crystal, space group, case, functional, remark, result
La2CuZnSi2, P-6m2, "(11-20) surface, 4.2 Å film", HSE06, -, computed band gap 0.0 eV
MgTi2O5, C2/c, "substitutional vanadium impurity at the Ti site, 1 in every 12 substituted", r2SCAN, -, computed gap between filled and empty levels 1.123 eV
Ba2CuPoO6, Fm-3m, "neutral Po monovacancy (V_Po), 40-atom supercell, elemental reference states", r2SCAN, doubtful, formation energy 7.6 eV
Ta2Nb2CrN5, I4mm, -, PBEsol, not the ground state, volume 10 Å³ per atom
orthorhombic ZnSnN2, Pna21, "(010) surface, 10.1 Å film", HSE06, -, computed smallest direct gap 1.450 eV
KHI2, I4/mcm, -, AM05, -, formation energy -0.8 eV per atom
In8Al, I4/mmm, "(100) surface plane, slab thickness = 10.1 Å", HISS, -, computed band gap 0.0 eV
BaMg2Au, Cmcm, "(001) surface plane, slab thickness = 4.2 Å", PBEsol, -, work function 3.0 eV
PdNb2S3Se3, Cm, "isolated sheet, 2L", r2SCAN+D3(BJ), -, mean distance to the nearest neighbour 2.443 Å; height between the outermost atoms 9.818 Å; mean spacing of the layers 6.075 Å
Ca3Ni4Sn4, I-43m, -, r2SCAN+rVV10, -, density of states within about 0.4 eV of the Fermi level 0.583 states/eV per atom
Sr3NbAl2O9, P-3m1, "neutral Sr vacancy (site 2 of 2), 45-atom cell", r2SCAN, -, density of states within about 0.4 eV of the Fermi level 0.441 states/eV per atom
Sr2AgZn4Ga3, P-4m2, "neutral Ag-on-Zn antisite (Ag_Zn) (site 3 of 3), supercell size: 30 atoms", HSE06, -, density of states within about 0.4 eV of the Fermi level 0.339 states/eV per atom